1. Fe in place of Ti paired with a vacancy of O at the head-to-tail 90° domain wall on (101) in tetragonal PbTiO3, charge +1, defect at (0.5, 0.5, 0.5) and (0.5, 0, 0.5) of the non-polar parent's cell, one defect per 89 Å² of wall: PBEsol on r²SCAN+rVV10 geometries (remark: not checked against measurements; a lower bound) barrier for the same area of wall without the defect 0.047 eV
2. N on O's site in amorphous In-Zn oxide (In:Zn = 1:1), at an O site originally bonded to Zn at 1.95 Å, In at 2.05 Å, In at 2.11 Å, Fermi level at the conduction band minimum, against ½N2 and ½O2: DD-PBE0 (remark: a learned potential made the glass; not checked against measurements, and a related check on crystals missed; one site in one model) formation energy (charge +1) 4.84 eV, formation energy (charge -1) 3.77 eV
3. electron-impact fragmentation of CCl2I2 gas into the cation CClI2⁺ and the atomic anion Cl⁻: CCSD(T)//ωB97X-D3(BJ) (remark: not checked against measurements) thermochemical threshold energy at 0 K 6.90 eV
4. tetragonal (P42/nmc) phase of ZrO2 doped with Y on 6.25% of cation sites, with 1.56% of the O sites vacant for charge compensation, Zr30Y2O63 SQS supercell, one configuration, matched to the polar phase's (001) plane at +2% biaxial strain, own lowest-energy orientation: LDA (remark: the same calculation in r2SCAN+rVV10 missed its lab check; the tetragonal cell is distorted, and is tetragonal only on average) energy relative to the polar Pca21 film 12.6 meV per formula unit
5. Pca2_1 HfO2 (111) slab in vacuum (6 cation layers), polar axis along c, clean surfaces: one-shot HSE06 on r²SCAN+rVV10 orbitals and geometries (remark: this method missed its lab check; the k-mesh can miss a band edge) ionisation energy (from the bulk band edge, polarization's positive face) 6.80 eV, ionisation energy (from the bulk band edge, polarization's negative face) 9.51 eV
6. α-cristobalite SiO2(101) with 4.9 single silanols per nm², etch step (*O)2ZrF2 + H2O(g) → (*O)ZrF2(OH)···*OH (H2O adding across the Zr-O back bond; once the site has reacted with 1 HF; Zr in place of the reacting Si atom; the site also has a dative bond to *OH), 1.63 nm² cell: r²SCAN+rVV10 length of the new Zr-O bond in the product 2.00 Å, length of the new O-H bond in the product 1.00 Å
7. gaseous tris(isopropylcyclopentadienyl)lanthanum (La(iPrCp)3), C atom (bonded to 3 H and C; the lower in binding energy of 2 such; one of 4 alike), free molecule: RPBE ΔSCF on r²SCAN+rVV10 geometries (remark: its lab check passed, but lacked some of these elements) core-level C 1s binding energy (from the vacuum level, calibrated to one measured line) 290.09 eV, core-level C 1s binding-energy shift (relative to C bonded to 4 H in gaseous CH4) -0.75 eV
8. isolated neutral Nb–Ir atom pair, ΔE = E_pair − ΣE_atom, lowest electronic state identified: scalar-relativistic LDA (remark: not checked against measurements) interaction energy (0.8 Å apart) 645.4 eV, interaction energy (0.9 Å apart) 380.5 eV, interaction energy (1 Å apart) 225.8 eV
9. gas-phase reaction Ga(SiMe3)Cl2 → GaCl2 + SiMe3: r²SCAN-D4//PBE0-D3(BJ) (remark: not checked against measurements) bond dissociation enthalpy at 298 K 285.3 kJ/mol
10. Sn substituting for one Ir atom at a depth of 0.8 Å in Si-terminated IrSi(011), off-site relaxation of Sn, indices for a cell with b < a < c: RPBE on rescaled rev-vdW-DF2 geometries (remark: the same calculation in rev-vdW-DF2 missed its lab check on pure metals; reference state: a whole plane shifted sideways, so it may depend on the slab's size; reference state: metastable, as a structure with a displaced host atom lies lower) segregation energy (from the like site 3.5 Å deep, negative if this site is favored) -1.63 eV
11. interstitial Ru atom in hydrogenated amorphous carbon (a-C:H) containing 36 at.% H, total charge +2, E_F halfway between the band edges, sample mean over cells with the metal at each cell's lowest-energy site: DD-PBE0 on r²SCAN geometries (remark: not checked against measurements; the glass is a bond-switching model) solution energy (against a free Ru atom) 0.22 eV
12. amorphous mixed oxide of indium, gallium and zinc in the atomic proportions 1:1:4, O atom (bonded to 1 In, 1 Ga and 2 Zn; 2.90 Å from the defect) at interstitial H (charge +1; as a hydroxyl; nearest metals Zn at 2.3 Å, Ga at 2.5 Å, Zn at 2.5 Å, In at 2.6 Å and Zn at 2.9 Å): LAK on r²SCAN geometries (remark: such values missed their lab check; a learned potential made the glass; includes a lasting rearrangement of the glass) quadrupole coupling C_Q of ¹⁷O -3.16 MHz